## bare Ru(0001), reaction [C4H7O]* + Ru(PhEt)(Et-chd) → [C4H7O]Ru(PhEt)* + Et-chd (Ru(PhEt)(Et-chd) = (1-ethyl-1,4-cyclohexadiene)(ethylbenzene)ruthenium) at a full inhibitor layer of butanal (bound by butanal → C4H7O* + ½ H2; 3.8 per nm²), 1.57 nm² cell
r2SCAN+rVV10 results
remark: not checked against measurements; from a constrained structure, not a true saddle
transition-state energy (relative to the separated reactants): 1.32 eV
activation barrier (from the adsorbed state): 2.23 eV

## low-density a-InGaZnO$_{4}$ (ρ = 5.53 g/cm³), O atom (bonded to 2 In and 1 Zn; 3.04 Å from the defect) at interstitial H (charge -1; as H on metal; nearest metals Zn at 1.7 Å, In at 1.9 Å, Zn at 3.0 Å, Ga at 3.3 Å and Ga at 3.5 Å)
r2SCAN results
remark: such values missed their lab check; a learned potential made the glass; usually not the lowest form at this charge
quadrupole coupling C_Q of ¹⁷O: 3.83 MHz
field-gradient asymmetry η: 0.87

## zinc blende AlN with Ca on 16.7% of the cation sites and V on 8.33% of the cation sites, stress-free, one quasi-random Al36Ca8V4N48 cell
LDA results
remark: not checked against measurements; a structure has almost no gap, so the k-mesh may be too coarse
energy relative to the wurtzite phase: 106.0 meV per formula unit

## monoclinic HfO$_{2}$, P-for-O substitution (PO), O site with Hf coordination number 3 and average bond distance 2.08 Å, supercell moment 0 μB for charge +5, 1 μB for charge +4, metastable atomic arrangement for charge +4
HSE06 results
remark: it has rearranged away from the named sites; one charge is never the lowest (negative U); such values missed their lab check
relaxation energy (charge +5, from the geometry of charge +4): 2.47 eV
Huang Rhys factor (charge +5, from the geometry of charge +4): 47
effective phonon energy (charge +5, along the +5/+4 configuration coordinate): 51 meV
relaxation energy (charge +4, from the geometry of charge +5): 1.36 eV
Huang Rhys factor (charge +4, from the geometry of charge +5): 45
effective phonon energy (charge +4, along the +5/+4 configuration coordinate): 26 meV

## single W atom on freestanding 1H-MoSe$_{2}$ monolayer with two adjacent Se column vacancies (four Se atoms missing), adatom at its binding site
r2SCAN+rVV10 results
remark: this method missed its lab check
distance from the sheet's mid-plane: 1.53 Å

## a-InGaZnO (In:Ga:Zn = 3:1:2), O atom (bonded to 2 In, 1 Ga and 1 Zn; 2.75 Å from the defect) at interstitial H (charge +1; as a hydroxyl; nearest metals Ga at 2.7 Å, In at 2.8 Å, In at 2.8 Å, In at 2.8 Å and Zn at 2.9 Å)
r2SCAN results
remark: such values missed their lab check; a learned potential made the glass; includes a lasting rearrangement of the glass
quadrupole coupling C_Q of ¹⁷O: 3.09 MHz
field-gradient asymmetry η: 0.36

## an isolated pair of neutral Co and Ru atoms, lowest electronic state found, spin-unrestricted
scalar-relativistic r2SCAN results
net number of unpaired spins (0.3 Å apart): 1
net number of unpaired spins (0.35 Å apart): 3
net number of unpaired spins (0.4 Å apart): 3
net number of unpaired spins (0.45 Å apart): 3
net number of unpaired spins (0.5 Å apart): 3
net number of unpaired spins (0.6 Å apart): 3

## PF on Si-terminated h-MoSi$_{2}$(10$\bar{1}$1)
rev-vdW-DF2 results
net Bader charge on the adsorbate: -0.71 e
work function change on adsorption (one adsorbate per 1.07 nm²): 0.06 eV
highest harmonic wavenumber of the adsorbate: 731 cm-1

## initially bare Cu(111), after adsorbing 4.6 H per nm², 0.66 nm² cell
RPBE//r2SCAN+rVV10 results
remark: r2SCAN+rVV10 missed its lab check on level shifts
work function: 4.66 eV
change in work function from the unmodified surface: 0.00 eV

## the reaction TiHCpCl2* + H* → TiCpCl2* + H2* on Al-terminated γ-TiAl(110)
r2SCAN+rVV10//rev-vdW-DF2 results
remark: the same calculation in rev-vdW-DF2 missed its lab check; the energy of spin polarization is rev-vdW-DF2's; only an estimate, as no saddle converged; the slab's lower magnetic state isn't used
activation barrier from the separately adsorbed reactants: 1.08 eV

## gaseous Si(CF3)Cl3, name: trichloro(trifluoromethyl)silane
ωB97X-D3(BJ) results
Si-C distance: 1.924 Å
Si-Cl distance (center to ligand): 2.013 Å
C-Si-Cl angle: 108 degrees
Cl-Si-Cl angle: 111 degrees

## second transition state in the aqueous cleavage of the Si-N bond of Si(NH2)-NH at a corner of the cage Si4(NH)6, whose other corners bear H (a cluster model of silicon nitride) by OH⁻, 3 further explicit waters, etchant at 1 mol/L, associative path; at this point: Si-N breaks and H transfer
B3LYP-D4/C-PCM results
Si-N distance (bond to the leaving group): 2.011 Å
magnitude of the imaginary frequency: 1098 cm-1